Simulation summary

Q: What does DFT (r2SCAN) give for SrMgAg (space group P-62m)?
A: The bare Drude plasma energy is 3.99 eV, the unscreened plasma energy (minimum over polarisation directions) is 3.71 eV, the lowest plasmon energy is 8.11 eV, the negative of the ratio of the real to the imaginary part of the permittivity at 633 nm is 1.5, the absorptance averaged over the solar spectrum in the opaque limit is 25 % and the VLT (10 nm film) is 44 %.

Task: estimate the DFT (r2SCAN) result for Y2Pd3Ge4 (space group Cmce).
Answer: zz component of the Y electric-field-gradient tensor in its principal axis system -4.20 ×10²¹ V/m² and EFG asymmetry (Y) 0.68